Simulation summary

compound; space group; theory; remark; formation energy [eV per atom]
trigonal HfWCN; No. 156; PBEsol; -; -0.7
trigonal InGa2As2Sb; No. 156; WC; doubtful: it includes the strain energy of another functional's geometry; -0.1
orthorhombic WMoRuCo; No. 47; PBE; -; 0.1
orthorhombic CoAuSn8; No. 21; PBEsol; -; -0.1
tetragonal AuNiVF6; No. 102; PBE+U; -; -2.2
cubic Li2HgBi; No. 216; PET-OMat-S (machine-learned potential); -; -0.3
hexagonal RuMoCN; No. 186; PBEsol; -; 0.1
orthorhombic Ta2Ru3Ni3; No. 47; LAK; -; -0.3
trigonal Ge2Sb2S5; No. 164; MS2; doubtful: it includes the strain energy of another functional's geometry; -0.2
trigonal K3As5O9; No. 157; PBE; -; -1.4
rhombohedral Li7HfO6; No. 146; PBEsol; -; -2.2
ZnSCl; P21/m; PBE+D3(BJ); -; -0.7
cubic ordered BaZr0.5Ti0.5O3; No. 225; PBE; doubtful: it includes the strain energy of another functional's geometry; -3.2
orthorhombic BaLaAu10; No. 47; PBE; -; -0.3
monoclinic HfTi2NbN4; No. 10; PBE; doubtful: it includes the strain energy of another functional's geometry; -1.5
monoclinic In2Sb2AlP5; No. 8; PET-OMat-S (machine-learned potential); doubtful; 0.0